Calculations on manganese-site hafnium in MnAl (manganese aluminum) (#123) (1 of 16 replaced) with MACE-MPA-0 (machine-learned potential) yield a substitution energy of 0.8 eV.
Calculations on zirconium-site chromium in cubic perovskite barium zirconate (1 of 8 replaced) with HSE (remark: doubtful: it includes the strain energy of another functional's geometry) yield a substitution energy of 6.0 eV.
With GGA-PBEsol, we obtain for Sr substituting for Ba in BaPo (Fm-3m) (1 in 16) a substitution energy of 0.2 eV.
With r²SCAN, we obtain for indium-site germanium (site 1 of 3) in In2Pt3 (#194) (1 of 16 replaced) a substitution energy of 0.6 eV.
With DFT-LDA, we obtain for germanium-site arsenic (site 6 of 8) in SnGe2 (#8) (1 of 24 replaced) a substitution energy of 0.4 eV.
With HSE06+D3(BJ), we obtain for selenium-site antimony (site 3 of 3) in PtTaSSe3 (#156) (1 of 12 replaced) a substitution energy of 0.9 eV.
With r2SCAN+rVV10, we obtain for tin-site beryllium in CdI2-type tin diselenide (1 of 9 replaced) a substitution energy of 2.2 eV.
With HSE06+D3(BJ), we obtain for silver-site cadmium in AgSe2O5 (#2) (1 of 4 replaced) a substitution energy of -3.4 eV.
With MACE-MPA-0 (machine-learned potential), we obtain for Cd substituting for Zn in MgZnS2 (Pmn21) (1 in 16) a substitution energy of 0.3 eV.
Calculations on scandium-site hafnium in MnScAsO (#129) (1 of 8 replaced) with r²SCAN (remark: doubtful: it includes the strain energy of another functional's geometry) yield a substitution energy of 0.5 eV.
With r2SCAN+SOC, we obtain for lanthanum-site hafnium in Ta2LaN4 (#63) (1 of 6 replaced) (remark: doubtful: it includes the strain energy of another functional's geometry) a substitution energy of 0.8 eV.
Calculations on copper-site silver in CuAu2Sr (#166) (1 of 8 replaced) with r2SCAN+rVV10 yield a substitution energy of 0.0 eV.
With GGA-PBEsol, we obtain for phosphorus-site arsenic (8-fold site) in Rh4Y2MgP3 (#21) (1 of 9 replaced) (remark: doubtful: it relaxed to a cell whose proportions differ from the given one's by over 8%) a substitution energy of 0.1 eV.
Calculations on gallium-site aluminum (site 2 of 2) in Ga3Sc9O2 (#164) (1 of 6 replaced) with N12 (remark: doubtful: it includes the strain energy of another functional's geometry) yield a substitution energy of 0.4 eV.
Calculations on Se substituting for Si (site 1 of 2) in α-Si3N4 (P31c) (1 in 12) with PET-OMat-S (machine-learned potential) yield a substitution energy of 7.7 eV.
With r2SCAN+SOC, we obtain for silicon-site zinc in NiIrSi (#216) (1 of 8 replaced) (remark: doubtful) a substitution energy of 2.8 eV.
Calculations on tantalum-site silver in TaTe4 (tantalum tetratelluride) (#15) (1 of 6 replaced) with rev-vdW-DF2 (remark: doubtful: it includes the strain energy of another functional's geometry) yield a substitution energy of 2.5 eV.
With vdW-DF2, we obtain for manganese-site iron (site 1 of 2) in MnZnSiO5 (#2) (1 of 4 replaced) (remark: not the ground state; doubtful: it includes the strain energy of another functional's geometry) a substitution energy of 2.0 eV.
With r²SCAN, we obtain for aluminum-site beryllium (next to 1 As and 3 P) in ordered In0.4Al0.6P0.4As0.6 (#8) (1 of 15 replaced) a substitution energy of 1.5 eV.
With mBEEF, we obtain for Pb substituting for Sb in Sc4CuC2Sb (P-6m2) (1 in 4) (remark: doubtful: it includes the strain energy of another functional's geometry) a substitution energy of 0.4 eV.
With MACE-MPA-0 (machine-learned potential), we obtain for cobalt-site gold in NiCoLa (#187) (1 of 8 replaced) a substitution energy of -1.1 eV.
With r²SCAN, we obtain for Cl substituting for S (site 2 of 2) in Y8C3NS4 (R-3m) (1 in 8) (remark: doubtful) a substitution energy of 0.7 eV.
With GGA-PBEsol, we obtain for vanadium-site tungsten in VTi3C2P2 (#156) (1 of 4 replaced) a substitution energy of 0.5 eV.
With DFT-LDA, we obtain for gallium-site indium in GaCu2La2 (#127) (1 of 6 replaced) (remark: doubtful: it includes the strain energy of another functional's geometry) a substitution energy of -0.2 eV.
With r2SCAN+D3(BJ)-ATM, we obtain for calcium-site silver in WCa2O5 (#5) (1 of 8 replaced) (remark: doubtful: it includes the strain energy of another functional's geometry) a substitution energy of 7.6 eV.
Calculations on oxygen-site sulfur in Sn2OF5 (#12) (1 of 4 replaced) with mBEEF (remark: doubtful: it includes the strain energy of another functional's geometry) yield a substitution energy of 3.2 eV.
With optB88-vdW, we obtain for Cd substituting for Al in Pt3Al (Pm-3m) (1 in 8) a substitution energy of 2.1 eV.
With rVV10, we obtain for selenium-site tellurium (site 1 of 4) in TaZr2TiSe8 (#12) (1 of 16 replaced) a substitution energy of 0.6 eV.
With r2SCAN+rVV10, we obtain for titanium-site iron in Au2Ti (#139) (1 of 9 replaced) a substitution energy of 1.8 eV.
Calculations on scandium-site lutetium in AuPdSc2 (#123) (1 of 16 replaced) with r²SCAN yield a substitution energy of 0.0 eV.
With WC, we obtain for K substituting for Ba in BaSb2P (C2/m) (1 in 8) (remark: doubtful: it includes the strain energy of another functional's geometry) a substitution energy of 1.7 eV.
With GGA-PBEsol, we obtain for aluminum-site zinc (12-fold site) in Al4Np (#15) (1 of 24 replaced) (remark: not the ground state) a substitution energy of 0.5 eV.